Computed values

When the gas-phase reaction Hf(MeCp)I3 → Hf(MeCp)I2 + I is calculated with a collision-limit estimate on ωB97M(2)//PBE0-D3(BJ) (remark: not checked against measurements), the common logarithm of an upper bound on the high-pressure-limit rate constant in s⁻¹ at 200 °C is -20.7, the common logarithm of an upper bound on the high-pressure-limit rate constant in s⁻¹ at 300 °C is -14.1 and the common logarithm of an upper bound on the high-pressure-limit rate constant in s⁻¹ at 400 °C is -9.4.
When the gas-phase reaction OsO4 → OsO3 + O is calculated with a collision-limit estimate on ωB97M-V//PBE0-D3(BJ) (remark: not checked against measurements; unsure, as CCSD(T) disagrees), the common logarithm of an upper bound on the high-pressure-limit rate constant in s⁻¹ at 200 °C is -24.8, the common logarithm of an upper bound on the high-pressure-limit rate constant in s⁻¹ at 300 °C is -17.3 and the common logarithm of an upper bound on the high-pressure-limit rate constant in s⁻¹ at 400 °C is -12.0.
We ran a collision-limit estimate on ωB97M-V//PBE0-D3(BJ) on the gas-phase reaction HfCl3(OPh) → HfCl3 + OPh (remark: not checked against measurements) and found that its common logarithm of an upper bound on the high-pressure-limit rate constant in s⁻¹ at 200 °C is -29.8, its common logarithm of an upper bound on the high-pressure-limit rate constant in s⁻¹ at 300 °C is -21.4 and its common logarithm of an upper bound on the high-pressure-limit rate constant in s⁻¹ at 400 °C is -15.5.
We ran a collision-limit estimate on r2SCAN-D4//PBE0-D3(BJ) on the gas-phase reaction MnCp(C2Me2)(CO)2 → MnCp(CO)2 + butyne (C2Me2: 2-butyne, butyne: 2-butyne) (remark: not checked against measurements; a ground state's spin is unsure) and found that its common logarithm of an upper bound on the high-pressure-limit rate constant in s⁻¹ at 200 °C is 4.8, its common logarithm of an upper bound on the high-pressure-limit rate constant in s⁻¹ at 300 °C is 7.4 and its common logarithm of an upper bound on the high-pressure-limit rate constant in s⁻¹ at 400 °C is 9.3.
When the gas-phase reaction SnH3(OEt) → SnH2(OEt) + H is calculated with a collision-limit estimate on ωB97M(2)//PBE0-D3(BJ) (remark: not checked against measurements), the common logarithm of an upper bound on the high-pressure-limit rate constant in s⁻¹ at 200 °C is -17.5, the common logarithm of an upper bound on the high-pressure-limit rate constant in s⁻¹ at 300 °C is -11.5 and the common logarithm of an upper bound on the high-pressure-limit rate constant in s⁻¹ at 400 °C is -7.2.
We ran a collision-limit estimate on PBE0-D3(BJ) on the gas-phase reaction YF3 → YF2 + F (remark: not checked against measurements) and found that its common logarithm of an upper bound on the high-pressure-limit rate constant in s⁻¹ at 200 °C is -52.6, its common logarithm of an upper bound on the high-pressure-limit rate constant in s⁻¹ at 300 °C is -40.5 and its common logarithm of an upper bound on the high-pressure-limit rate constant in s⁻¹ at 400 °C is -31.9.
When the gas-phase reaction ZnH(SiH3) → Zn(SiH3) + H is calculated with a collision-limit estimate on CCSD(T)//PBE0-D3(BJ) (remark: not checked against measurements), the common logarithm of an upper bound on the high-pressure-limit rate constant in s⁻¹ at 200 °C is -19.3, the common logarithm of an upper bound on the high-pressure-limit rate constant in s⁻¹ at 300 °C is -13.0 and the common logarithm of an upper bound on the high-pressure-limit rate constant in s⁻¹ at 400 °C is -8.5.
When the gas-phase reaction AlMe2I → AlMeI + Me is calculated with a collision-limit estimate on PBE0-D3(BJ) (remark: not checked against measurements), the common logarithm of an upper bound on the high-pressure-limit rate constant in s⁻¹ at 200 °C is -18.1, the common logarithm of an upper bound on the high-pressure-limit rate constant in s⁻¹ at 300 °C is -11.8 and the common logarithm of an upper bound on the high-pressure-limit rate constant in s⁻¹ at 400 °C is -7.4.
When the gas-phase reaction SnEt4 → SnEt3 + Et is calculated with a collision-limit estimate on ωB97M(2)//PBE0-D3(BJ) (remark: not checked against measurements), the common logarithm of an upper bound on the high-pressure-limit rate constant in s⁻¹ at 200 °C is -10.3, the common logarithm of an upper bound on the high-pressure-limit rate constant in s⁻¹ at 300 °C is -4.9 and the common logarithm of an upper bound on the high-pressure-limit rate constant in s⁻¹ at 400 °C is -1.2.
We ran a collision-limit estimate on r2SCAN-D4//PBE0-D3(BJ) on the gas-phase reaction YBr → Y + Br (remark: not checked against measurements) and found that its common logarithm of an upper bound on the high-pressure-limit rate constant in s⁻¹ at 200 °C is -33.9, its common logarithm of an upper bound on the high-pressure-limit rate constant in s⁻¹ at 300 °C is -25.4 and its common logarithm of an upper bound on the high-pressure-limit rate constant in s⁻¹ at 400 °C is -19.4.
We ran a collision-limit estimate on ωB97M(2)//PBE0-D3(BJ) on the gas-phase reaction SiH3(GeH3) → SiH3 + GeH3 (remark: not checked against measurements) and found that its common logarithm of an upper bound on the high-pressure-limit rate constant in s⁻¹ at 200 °C is -16.0, its common logarithm of an upper bound on the high-pressure-limit rate constant in s⁻¹ at 300 °C is -10.1 and its common logarithm of an upper bound on the high-pressure-limit rate constant in s⁻¹ at 400 °C is -6.0.
When the gas-phase reaction Pt(iPrCp)2 → Pt(iPrCp) + iPrCp is calculated with a collision-limit estimate on ωB97M(2)//PBE0-D3(BJ) (remark: not checked against measurements), the common logarithm of an upper bound on the high-pressure-limit rate constant in s⁻¹ at 200 °C is -19.7, the common logarithm of an upper bound on the high-pressure-limit rate constant in s⁻¹ at 300 °C is -12.4 and the common logarithm of an upper bound on the high-pressure-limit rate constant in s⁻¹ at 400 °C is -7.3.
When the gas-phase reaction MoCl5(NMe3) → MoCl5 + NMe3 is calculated with a collision-limit estimate on CCSD(T)//PBE0-D3(BJ) (remark: not checked against measurements), the common logarithm of an upper bound on the high-pressure-limit rate constant in s⁻¹ at 200 °C is 7.9, the common logarithm of an upper bound on the high-pressure-limit rate constant in s⁻¹ at 300 °C is 9.7 and the common logarithm of an upper bound on the high-pressure-limit rate constant in s⁻¹ at 400 °C is 11.0.
When the gas-phase reaction Sn(NH2)3(NMe2) → Sn(NH2)3 + NMe2 is calculated with a collision-limit estimate on r2SCAN-D4//PBE0-D3(BJ) (remark: not checked against measurements), the common logarithm of an upper bound on the high-pressure-limit rate constant in s⁻¹ at 200 °C is -3.1, the common logarithm of an upper bound on the high-pressure-limit rate constant in s⁻¹ at 300 °C is 0.8 and the common logarithm of an upper bound on the high-pressure-limit rate constant in s⁻¹ at 400 °C is 3.6.
We ran a collision-limit estimate on ωB97M-V//PBE0-D3(BJ) on the gas-phase reaction Sn(tBu)(NMe2)3 → Sn(NMe2)3 + tBu (remark: not checked against measurements) and found that its common logarithm of an upper bound on the high-pressure-limit rate constant in s⁻¹ at 200 °C is -4.3, its common logarithm of an upper bound on the high-pressure-limit rate constant in s⁻¹ at 300 °C is 0.0 and its common logarithm of an upper bound on the high-pressure-limit rate constant in s⁻¹ at 400 °C is 3.1.
We ran a collision-limit estimate on PBE0-D3(BJ) on the gas-phase reaction YCp3(OH2) → YCp3 + H2O (remark: not checked against measurements) and found that its common logarithm of an upper bound on the high-pressure-limit rate constant in s⁻¹ at 200 °C is 10.9, its common logarithm of an upper bound on the high-pressure-limit rate constant in s⁻¹ at 300 °C is 11.8 and its common logarithm of an upper bound on the high-pressure-limit rate constant in s⁻¹ at 400 °C is 12.3.